r2SCAN+rVV10 gives intermetallic Au4BeCd3 (I4/mmm) a crystallographic density D_x of 12.82 g/cm³, an energy relative to the most stable decomposition products of 161 meV/atom, a cohesion energy of 2.92 eV per atom and a DOS at E_F of 0.29 per eV per atom.
r2SCAN predicts that the nickel indium carbide NiIn4C2 (Pm) has a crystallographic density D_x of 6.44 g/cm³, an energy relative to the most stable decomposition products of 67 meV/atom, a cohesion energy of 4.23 eV per atom and a DOS at E_F of 0.30 per eV per atom.
r2SCAN gives Y2Fe8Os3Be6 (R-3m) a crystallographic density D_x of 8.28 g/cm³, an energy relative to the most stable decomposition products of 136 meV/atom, a cohesion energy of 4.95 eV per atom and a DOS at E_F of 0.56 per eV per atom.
r2SCAN+rVV10 predicts that F1 Si1 Sn1 (C2/m) has a crystallographic density D_x of 4.35 g/cm³, an energy relative to the most stable decomposition products of 100 meV/atom, a cohesion energy of 4.37 eV per atom and a DOS at E_F of 0.17 per eV per atom.
r2SCAN+U predicts that the magnesium manganese vanadium oxide MgMnVO4 (Imma) has a crystallographic density D_x of 4.24 g/cm³ and an energy relative to the most stable decomposition products of -9 meV/atom.
r2SCAN+rVV10 gives delafossite LaCuO2 (R-3m) a crystallographic density D_x of 5.43 g/cm³, an energy relative to the most stable decomposition products of 56 meV/atom and a cohesion energy of 6.02 eV per atom.
r2SCAN gives intermetallic Ti4MoNi3 (Cmmm) a crystallographic density D_x of 6.90 g/cm³, an energy relative to the most stable decomposition products of 30 meV/atom, a cohesion energy of 5.10 eV per atom and a DOS at E_F of 0.93 per eV per atom.
r2SCAN gives K1 N12 Sr5 Ti4 V2 (P4mm) a crystallographic density D_x of 4.55 g/cm³, an energy relative to the most stable decomposition products of 30 meV/atom, a cohesion energy of 5.41 eV per atom and a DOS at E_F of 0.08 per eV per atom.
r2SCAN+rVV10 predicts that the copper indium telluride Cu5InTe4 (P1) has a crystallographic density D_x of 6.74 g/cm³, an energy relative to the most stable decomposition products of 26 meV/atom, a cohesion energy of 3.48 eV per atom and a DOS at E_F of 0.07 per eV per atom.
r2SCAN+rVV10 predicts that Cu(SCN)2 (P-1) has a crystallographic density D_x of 2.56 g/cm³, an energy relative to the most stable decomposition products of 341 meV/atom and a cohesion energy of 4.80 eV per atom. In the lab, it shows a density of 2.356 g/cm³.
r2SCAN predicts that the gallium ruthenium oxide Ga5RuO4 (P-42m) has a crystallographic density D_x of 6.18 g/cm³, an energy relative to the most stable decomposition products of 321 meV/atom, a cohesion energy of 4.40 eV per atom and a DOS at E_F of 0.23 per eV per atom.
r2SCAN predicts that the indium molybdenum nitride InMo2N3 (P6_3/mmc) has a crystallographic density D_x of 8.17 g/cm³, a cohesion energy of 5.13 eV per atom and a DOS at E_F of 0.184 per eV per atom.
r2SCAN predicts that InAlSn (Pm) has a crystallographic density D_x of 5.51 g/cm³, a cohesion energy of 3.04 eV per atom and a DOS at E_F of 0.31 per eV per atom.
r2SCAN gives ScHf3N5 (P-1) a crystallographic density D_x of 9.39 g/cm³ and a cohesion energy of 7.10 eV per atom.
r2SCAN gives Ge3 Se4 (P-1) a crystallographic density D_x of 4.22 g/cm³, an energy relative to the most stable decomposition products of -6 meV/atom and a cohesion energy of 3.39 eV per atom.
r2SCAN gives Ca2TaTe4 (P-1) a crystallographic density D_x of 5.78 g/cm³, an energy relative to the most stable decomposition products of 57 meV/atom, a cohesion energy of 4.25 eV per atom and a DOS at E_F of 0.19 per eV per atom.
r2SCAN+rVV10 gives the magnesium beryllium telluride MgBeTe2 (Pna2_1) a crystallographic density D_x of 4.36 g/cm³, an energy relative to the most stable decomposition products of 37 meV/atom and a cohesion energy of 3.39 eV per atom.
r2SCAN gives SrZr2N2S2 (R-3m) a crystallographic density D_x of 4.93 g/cm³, an energy relative to the most stable decomposition products of 111 meV/atom and a cohesion energy of 6.10 eV per atom.
r2SCAN predicts that intermetallic TiTa2VCr5 (P-3m1) has a crystallographic density D_x of 9.69 g/cm³, an energy relative to the most stable decomposition products of 39 meV/atom, a cohesion energy of 4.74 eV per atom and a DOS at E_F of 0.49 per eV per atom.
r2SCAN+rVV10 gives B2 H8 Hg3 Te2 (P1) a crystallographic density D_x of 6.24 g/cm³, an energy relative to the most stable decomposition products of 97 meV/atom and a cohesion energy of 2.54 eV per atom.
r2SCAN+rVV10 predicts that the manganese aluminum arsenide Mn3AlAs3 (Cm) has a crystallographic density D_x of 5.31 g/cm³, an energy relative to the most stable decomposition products of 126 meV/atom, a cohesion energy of 3.67 eV per atom and a DOS at E_F of 0.28 per eV per atom.
r2SCAN+rVV10 gives the palladium zirconium fluoride PdZrF8 (Pc) a crystallographic density D_x of 4.84 g/cm³, an energy relative to the most stable decomposition products of 35 meV/atom and a cohesion energy of 4.46 eV per atom.
r2SCAN+U gives the gadolinium nickel oxide GdNiO2 (C2/m) a crystallographic density D_x of 6.41 g/cm³ and an energy relative to the most stable decomposition products of 297 meV/atom.
r2SCAN gives WNi3Cu2 (Pmc21) a crystallographic density D_x of 11.66 g/cm³, an energy relative to the most stable decomposition products of 23 meV/atom, a cohesion energy of 4.98 eV per atom and a DOS at E_F of 0.58 per eV per atom.
r2SCAN predicts that intermetallic HfV6Rh (Pm) has a crystallographic density D_x of 8.36 g/cm³, an energy relative to the most stable decomposition products of 104 meV/atom, a cohesion energy of 5.12 eV per atom and a DOS at E_F of 0.86 per eV per atom.
r2SCAN+rVV10 predicts that the cesium manganese beryllium phosphide Cs2Mn4BeP4 (P-4m2) has a crystallographic density D_x of 3.70 g/cm³, an energy relative to the most stable decomposition products of 123 meV/atom, a cohesion energy of 3.57 eV per atom and a DOS at E_F of 0.22 per eV per atom.
r2SCAN predicts that the strontium yttrium zinc oxide SrY2ZnO5 (P6_3/mmc) has a crystallographic density D_x of 4.74 g/cm³, an energy relative to the most stable decomposition products of 187 meV/atom and a cohesion energy of 5.85 eV per atom.
r2SCAN predicts that intermetallic MnRhZnSn (I-4m2) has a crystallographic density D_x of 9.05 g/cm³, a cohesion energy of 3.62 eV per atom and a DOS at E_F of 0.284 per eV per atom.
r2SCAN gives the ruthenium boride Ru5B2 (P-6m2) a crystallographic density D_x of 10.81 g/cm³, an energy relative to the most stable decomposition products of 39 meV/atom, a cohesion energy of 6.43 eV per atom and a DOS at E_F of 0.47 per eV per atom.
r2SCAN+U gives Co2MnSiO6 (P2/c) a crystallographic density D_x of 4.61 g/cm³ and an energy relative to the most stable decomposition products of 49 meV/atom.
r2SCAN+U+rVV10 predicts that CoSnF7 (P-1) has a crystallographic density D_x of 4.63 g/cm³ and an energy relative to the most stable decomposition products of 11 meV/atom.
r2SCAN+U+rVV10 predicts that VAsO4F (Pmmn) has a crystallographic density D_x of 3.73 g/cm³.